{"compound": "Ga16Sn7GeO40", "space_group": "Pmm2", "method": "r²SCANh", "net magnetic moment [μB/atom]": 0.00}
{"compound": "orthorhombic La2NiP(101) surface", "space_group": "Cmcm, no. 63", "system": "NM calculation", "method": "DFT-LDA", "work function [eV]": 3.23}
{"compound": "monoclinic WOs2Ir", "space_group": "P2/m, no. 10", "method": "r2SCAN meta-GGA", "shear modulus [GPa]": 238, "Young's modulus [GPa]": 593}
{"compound": "RbNaSc2O4", "space_group": "P63/mmc", "method": "HSE06 hybrid DFT", "calculated least direct gap [eV]": 5.89, "calculated band gap with spin-orbit coupling [eV]": 5.29, "density [g/cm³]": 4.15, "energy above competing phases [meV/atom]": 13}